Simulation summary

Formula  System  Theory  Remark  Transition-state energy relative to the separately adsorbed reactants [eV]
reaction TiI4* + SiI3* → TiI3* + SiI4* on Si-terminated TiSi(210) (axes b < c < a)  -  r2SCAN+rVV10//rev-vdW-DF2  the same calculation in rev-vdW-DF2 missed its lab check; an adsorbate has partly split; further bonds break past the saddle  0.45
reaction Ru(EtCp)(dmpd)* + O* → Ru(dmpd)* + cyclo[C(CH2CH3)CHCH(O)CHCH]* on Ru(10-11)  dmpd: 2,4-dimethylpentadienyl  r2SCAN+rVV10//rev-vdW-DF2  the same calculation in rev-vdW-DF2 missed its lab check; only an estimate, as no saddle converged  1.48
the reaction MoOCl4* + SiCl3* → MoOCl3* + SiCl4* on Mo/Si-terminated tetragonal MoSi2(110)  -  optB88-vdW//rev-vdW-DF2  the same calculation in rev-vdW-DF2 missed its lab check  0.57
reaction HfCp2* + H* → Hf(Cp)* + CpH* on Hf/N-terminated HfN(100)  -  RPBE//rev-vdW-DF2  only an estimate, as no saddle converged  2.78
reaction MoCp(CO)2(NO)* + H* → Mo(CO)2(NO)* + CpH* on Mo(321) precovered with 10.8 H per nm²  1.67 nm² cell  rev-vdW-DF2  this method missed its lab check on clean surfaces' barriers; an adsorbed state may be short-lived; the layer rearranges into a higher form than its reference, and a lower one may exist; only an estimate, as no saddle converged; further bonds break past the saddle  2.75
reaction Ni(tmeda)Cl* + Al(CH3)3Cl* → Ni(tmeda)(CH3)Cl* + Al(CH3)2Cl* on Al/Ni-terminated NiAl(110)  tmeda: tetramethylethylenediamine  rev-vdW-DF2  this method missed its lab check; a lower minimum lies just before the saddle; only an estimate, as no saddle converged; further bonds break past the saddle  0.90
Al(CH3CH(CH2)CH3)2* + RuF5* → Al(CH3CH(CH2)CH3)2F* + RuF4* on the Al/Ru-terminated RuAl(110) surface  -  rev-vdW-DF2  this method missed its lab check; a lower minimum lies just before the saddle  0.29
surface reaction NH$_{3}$(ads) + O(ads) → NH$_{2}$(ads) + OH(ads) on Si/Ti-terminated Ti$_{5}$Si$_{3}$(0001)  -  optB88-vdW//rev-vdW-DF2  the same calculation in rev-vdW-DF2 missed its lab check; the program warned about an electronic state; an adsorbed atom has sunk below the surface  1.94
the reaction Ir(cod)* + O* → Ir(cyclo[CCH2CH2CHCHCH2CH2CH])* + OH* on Ir(100)  cod: 1,5-cyclooctadiene  rev-vdW-DF2  this method missed its lab check  0.77
surface reaction Co(CH$_{2}$CHCH$_{2}$)(CO)$_{3}$(ads) + H(ads) → Co(CO)$_{3}$(ads) + CH$_{3}$CHCH$_{2}$(ads) on Co/Si-terminated CoSi$_{2}$(110)  -  RPBE//rev-vdW-DF2  an adsorbed state has a lower form, perhaps behind a barrier; the path may rise further; only an estimate, as no saddle converged  0.40
CHCHCCCHCHCC + O → CCHCCCHCHCC + OH reaction with all species adsorbed on Rh(100)  -  RPBE//rev-vdW-DF2  -  1.22
the reaction Ni(Me-amd)* + H* → Ni* + HMe-amd* on Al-terminated Ni2Al3(10-11)  HMe-amd: N,N'-dimethylacetamidine, Me-amd: N,N'-dimethylacetamidinate  RPBE//rev-vdW-DF2  -  1.98
the reaction TiF4* + H* → TiF3* + HF* on Si-terminated C54-TiSi2(111) precovered with 17.6 H per nm²  1.36 nm² cell  rev-vdW-DF2  this method missed its lab check on clean surfaces' barriers; the surface itself rearranges; the layer has a lower arrangement that the search missed; the barrier may be too high, as the path starts above the reactants' lowest state; the layer rearranges into a higher form than its reference, and a lower one may exist; the search may have missed a lower arrangement of the layer; may include a further rebuilding of the surface; a lower path, on which other bonds change too, may exist; the barrier may be too low, as DFT didn't follow the whole path  2.83
MoF$_{6}$* + Si* → MoF$_{5}$* + SiF* at the Si-terminated (110) facet of Mo$_{3}$Si with 8.9 Si per nm² already preadsorbed  1.35 nm² cell  optB88-vdW//rev-vdW-DF2  the same calculation in rev-vdW-DF2 missed its lab check on clean surfaces' barriers; the barrier may be far too high, as the path may not begin at the reactant's lowest pose; the barrier may be too low, as DFT didn't follow the whole path; DFT didn't follow the whole path  1.24
reaction MoI$_{2}$* + H* → MoI* + HI* on Si-terminated Mo$_{5}$Si$_{3}$(110)  -  RPBE//rev-vdW-DF2  the path's real top is probably higher; only an estimate, as no saddle converged; the top lies below the separated reactants or products  2.41
reaction Al(C$_{2}$H$_{5}$)$_{3}$* + ZrF$_{4}$* → Al(C$_{2}$H$_{5}$)$_{3}$F* + ZrF$_{3}$* on Al-terminated D023-ZrAl$_{3}$(110)  -  optB88-vdW//rev-vdW-DF2  the same calculation in rev-vdW-DF2 missed its lab check; the barrier may be too low, as DFT didn't follow the whole path  1.39
H$_{2}$O_ads + Cl_ads → HCl_ads + OH_ads on mixed Al/Cu-terminated θ-CuAl$_{2}$(101)  -  RPBE//rev-vdW-DF2  the top lies below the separated reactants or products  0.60
surface reaction Si$_{3}$H$_{8}$(ads) + Cl(ads) → SiH$_{3}$SiH$_{2}$SiH$_{2}$(ads) + HCl(ads) on Si-terminated HfSi(210) (lattice parameters b < c < a)  -  optB88-vdW//rev-vdW-DF2  the same calculation in rev-vdW-DF2 missed its lab check; an adsorbate has partly split; a reactant or product has no intact minimum  1.96
step ZrCl$_{4}$* + SiI$_{3}$* → ZrCl$_{3}$* + SiClI$_{3}$* on the Si-terminated (021) facet of ZrSi$_{2}$ (axes c < a < b)  -  r2SCAN+rVV10//rev-vdW-DF2  the same calculation in rev-vdW-DF2 missed its lab check; close to its periodic image, so may depend on the cell's size; only an estimate, as no saddle converged; further bonds break past the saddle  1.22
reaction AlCl3* + CuCl* → AlCl4* + Cu* on Al/Cu-terminated η2-CuAl(001) (axes b < c < a)  -  RPBE//rev-vdW-DF2  only an estimate, as no saddle converged; further bonds break past the saddle  0.80
reaction ScCp2Cl* + SiCl3* → ScCp2* + SiCl4* on Sc/Si-terminated ScSi(010) (axes c < a < b)  -  RPBE//rev-vdW-DF2  the path's real top is probably higher; only an estimate, as no saddle converged; a reactant or product has no intact minimum  1.64
the reaction Ta(NH2)(Cp)* + H* → Ta(NH2)* + CpH* on N-terminated ε-TaN(10-11)  -  RPBE//rev-vdW-DF2  the surface itself rearranges; a much lower path may exist; the path's real top is probably higher; only an estimate, as no saddle converged  2.90
reaction Si2H6* + F* → SiH3SiH2* + HF* on Si-terminated MnP-type RhSi(011) (axes b < a < c) precovered with 10.1 F per nm²  1.58 nm² cell  r2SCAN+rVV10//rev-vdW-DF2  the same calculation in rev-vdW-DF2 missed its lab check on clean surfaces' barriers; the surface itself rearranges; an adsorbed state may be short-lived; the layer has a lower arrangement that the search missed; the barrier may be too high, as the path starts above the reactants' lowest state; the layer rearranges into a lower form than its reference; may include a further rebuilding of the surface; a lower path, on which other bonds change too, may exist  3.18
the reaction H2* + I* → HI* + H* on Al-terminated Al3Ta(110) precovered with 6.5 I per nm²  1.4 nm² cell  rev-vdW-DF2  this method missed its lab check on clean surfaces' barriers; the layer rearranges into a higher form than its reference, and a lower one may exist; an adsorbed state may be short-lived; the layer has a lower arrangement that the search missed; only an estimate, as no saddle converged  1.16